Calculated properties

| formula | functional | remark | thermodynamic threshold energy at 0 K [eV] |
|---|---|---|---|
| WCl$_5$⁻ formation from gaseous WCl$_5$(C$_2$H$_4$) by electron-induced dipolar dissociation with loss of C$_2$H$_4$⁺ | B2GP-PLYP-D3(BJ)//ωB97X-D3(BJ) | not checked against measurements | 7.41 |